Computed values

## Ca6In5Bi (#65)
r²SCAN results
product of resistivity and electron mean free path along the least favourable axis: 30.9 ×10⁻¹⁶ Ω m²

## Mg3Ir2Cu (Cmmm)
r²SCAN results
product of resistivity and electron mean free path along the least favourable axis: 24.2 ×10⁻¹⁶ Ω m²

## Ti8PtCu3 (P4/mmm)
r²SCAN results
product of resistivity and electron mean free path along the least favourable axis: 55.5 ×10⁻¹⁶ Ω m²

## NiPt (#141)
r²SCAN results
product of resistivity and electron mean free path along the least favourable axis: 8.21 ×10⁻¹⁶ Ω m²
spin polarization P of the electric current: 19 %

## BiGaSbO6 (#163)
r²SCAN results
product of resistivity and electron mean free path along the least favourable axis: 32.7 ×10⁻¹⁶ Ω m²

## Mg2Ti2Ir3 (R-3m)
r²SCAN results
product of resistivity and electron mean free path along the least favourable axis: 24.4 ×10⁻¹⁶ Ω m²

## Hf3TiPt4 (#6)
r²SCAN results
product of resistivity and electron mean free path along the least favourable axis: 21.4 ×10⁻¹⁶ Ω m²

## VGeAs (P4/nmm)
r²SCAN results
product of resistivity and electron mean free path along the least favourable axis: 57.5 ×10⁻¹⁶ Ω m²

## VAl (#65)
r²SCAN results
product of resistivity and electron mean free path along the least favourable axis: 34.5 ×10⁻¹⁶ Ω m²

## CoPd8Zn2 (C2/m)
r²SCAN results
product of resistivity and electron mean free path along the least favourable axis: 18.1 ×10⁻¹⁶ Ω m²
spin polarization P of the electric current: 32 %

## Ca2MgPd3Sb4 (#115)
r²SCAN results
product of resistivity and electron mean free path along the least favourable axis: 61.9 ×10⁻¹⁶ Ω m²

## Fe2Al13 (#2)
r²SCAN results
product of resistivity and electron mean free path along the least favourable axis: 26.7 ×10⁻¹⁶ Ω m²

## Ni9Al2Sn (#123)
r²SCAN results
product of resistivity and electron mean free path along the least favourable axis: 19.9 ×10⁻¹⁶ Ω m²
spin polarization P of the electric current: 16 %

## Y3Se2S2 (#12)
r2SCAN+rVV10 results
product of resistivity and electron mean free path along the least favourable axis: 44.0 ×10⁻¹⁶ Ω m²

## Y3C2Bi (#194)
r²SCAN results
product of resistivity and electron mean free path along the least favourable axis: 167 ×10⁻¹⁶ Ω m²

## Sr2CaPt4Ge3 (P-4m2)
r²SCAN results
product of resistivity and electron mean free path along the least favourable axis: 26.0 ×10⁻¹⁶ Ω m²

## Sc4RhAg2In (#166)
r²SCAN results
product of resistivity and electron mean free path along the least favourable axis: 17.4 ×10⁻¹⁶ Ω m²

## La2MgBi5 (#65)
r2SCAN+rVV10 results
product of resistivity and electron mean free path along the least favourable axis: 22.9 ×10⁻¹⁶ Ω m²

## La2Ni2Ag (#127)
r²SCAN results
product of resistivity and electron mean free path along the least favourable axis: 17.5 ×10⁻¹⁶ Ω m²

## NiIr4 (R-3m)
r²SCAN results
product of resistivity and electron mean free path along the least favourable axis: 5.92 ×10⁻¹⁶ Ω m²
spin polarization P of the electric current: 1 %

## Sc2V4Co3C3 (#15)
r²SCAN results
product of resistivity and electron mean free path along the least favourable axis: 89.5 ×10⁻¹⁶ Ω m²

## Y2PtIn8 (P4/mmm)
r²SCAN results
product of resistivity and electron mean free path along the least favourable axis: 29.3 ×10⁻¹⁶ Ω m²

## Ca8CuN2 (#12)
r²SCAN results
product of resistivity and electron mean free path along the least favourable axis: 45.7 ×10⁻¹⁶ Ω m²

## Sr2Ca7Mg2 (#12)
r²SCAN results
product of resistivity and electron mean free path along the least favourable axis: 32.1 ×10⁻¹⁶ Ω m²

## NbMn2Co3 (#65)
r²SCAN results
product of resistivity and electron mean free path along the least favourable axis: 25.8 ×10⁻¹⁶ Ω m²
spin polarization P of the electric current: 52 %

## Sr2CuZn5 (Cmcm)
r²SCAN results
product of resistivity and electron mean free path along the least favourable axis: 26.0 ×10⁻¹⁶ Ω m²

## Mn4Ge2CN (#164)
r²SCAN results
product of resistivity and electron mean free path along the least favourable axis: 25.7 ×10⁻¹⁶ Ω m²

## Ba2Ru4Ge3As (#38)
r²SCAN results
product of resistivity and electron mean free path along the least favourable axis: 29.7 ×10⁻¹⁶ Ω m²

## CePt2In (P63/mmc)
r²SCAN results
product of resistivity and electron mean free path along the least favourable axis: 18.2 ×10⁻¹⁶ Ω m²
spin polarization P of the electric current: -38 %

## NiTeSe3 (#12)
r²SCAN results
product of resistivity and electron mean free path along the least favourable axis: 39.1 ×10⁻¹⁶ Ω m²

## SrNiSb (#194)
r2SCAN+rVV10 results
product of resistivity and electron mean free path along the least favourable axis: 81.3 ×10⁻¹⁶ Ω m²
spin polarization P of the electric current: -12 %

## Sc3Ni8Ga (#160)
r²SCAN results
product of resistivity and electron mean free path along the least favourable axis: 16.1 ×10⁻¹⁶ Ω m²